Computed values

crystal  space group  case  experimental value  theory  remark  result
hexagonal aluminium antimonide  P6<sub>3</sub>/mmc  -  AlSb (F-43m): density 4.26 g/cm³ (300 K)  DFT-PBEsol  -  lattice parameter a 4.070 Å; lattice parameter c 6.421 Å; mass density 5.363 g/cm^3; ⟨d<sub>NN</sub>⟩ 2.846 Å; smallest first-neighbour distance of antimony 2.846 Å; distance from Sb to its farthest first-shell neighbor 2.846 Å
hexagonal Sc<sub>3</sub>Pb  P6<sub>3</sub>/mmc  -  -  DFT-PBEsol  -  V/N 22.7 Å3/atom
CaZnAsN  P4/nmm  -  -  DFT (LDA)  -  ΔH<sub>f</sub> -0.53 eV/atom
CdYAsSe  R3m  -  -  PBEsol0  -  calculated direct band gap 2.917 eV
Ta5Mo  Cmmm  -  -  DFT-r2SCAN  -  λ<sub>e</sub>-ph 0.802; average distance an electron travels between collisions at 300 K 4.034 nm
tetragonal Ag<sub>2</sub>ZnSiTe<sub>4</sub>  I-4  -  -  DFT-r2SCAN  -  lattice parameter a 6.333 Å; lattice parameter c 11.92 Å; mass density 5.694 g/cm^3; ⟨d<sub>NN</sub>⟩ 2.617 Å
orthorhombic ordered Ba<sub>0.5</sub>Ca<sub>0.5</sub>  Pmmn  cell parameters taken from BaSr  -  DFT-r2SCAN  doubtful  bulk resistivity at room temperature 73.9 uOhm cm
tetragonal Rb<sub>2</sub>MgCl<sub>2</sub>Br<sub>2</sub>  I4/mmm  -  -  SCAN+rVV10  -  V/N 29.7 Å3/atom